First-principles data

[HSE06, on the structure from r2SCAN, of the electrons alone, at long wavelengths] Sr(SCN)2 in No. 12: optical birefringence from the HSE06 hybrid functional = 0.480, n_HSE06 = 1.768
[HSE06, on the structure from r2SCAN, of the electrons alone, at long wavelengths] Ba(ClO2)2 in No. 12: optical birefringence from the HSE06 hybrid functional = 0.270, n_HSE06 = 1.675
[HSE06, on the structure from r2SCAN, of the electrons alone, at long wavelengths] LaBr3(ClO2)2 in No. 12: optical birefringence from the HSE06 hybrid functional = 0.510, n_HSE06 = 1.964
[HSE06, on the structure from r2SCAN, of the electrons alone, at long wavelengths] NaMgAl(CN2)F4 in Pnma: optical birefringence from the HSE06 hybrid functional = 0.265, n_HSE06 = 1.515
[HSE06, on the structure from r2SCAN, of the electrons alone, at long wavelengths] Sr(ClO2)(IO3) in No. 8: optical birefringence from the HSE06 hybrid functional = 0.123, n_HSE06 = 1.668
[HSE06, on the structure from r2SCAN, of the electrons alone, at long wavelengths] NaClO2 in No. 15: optical birefringence from the HSE06 hybrid functional = 0.247, n_HSE06 = 1.561
[HSE06, on the structure from r2SCAN, of the electrons alone, at long wavelengths] NaTaO3 in No. 148: optical birefringence from the HSE06 hybrid functional = 0.288, n_HSE06 = 1.830
[HSE06, on the structure from r2SCAN, of the electrons alone, at long wavelengths] Cs2PbF4 in No. 139: optical birefringence from the HSE06 hybrid functional = 0.018, n_HSE06 = 1.567
[HSE06, on the structure from r2SCAN, of the electrons alone, at long wavelengths] Y2CS in R-3m: optical birefringence from the HSE06 hybrid functional = 0.314, n_HSE06 = 3.371
[HSE06, on the structure from r2SCAN, of the electrons alone, at long wavelengths] KPt7(CN)15 in C2: optical birefringence from the HSE06 hybrid functional = 0.506, n_HSE06 = 1.793
[HSE06, on the structure from r2SCAN, of the electrons alone, at long wavelengths] dolomite-type MgCd(CO3)2 in No. 148: optical birefringence from the HSE06 hybrid functional = 0.195, n_HSE06 = 1.686
[HSE06, on the structure from r2SCAN, of the electrons alone, at long wavelengths] CsTlC4O4 in No. 8: optical birefringence from the HSE06 hybrid functional = 0.341, n_HSE06 = 1.751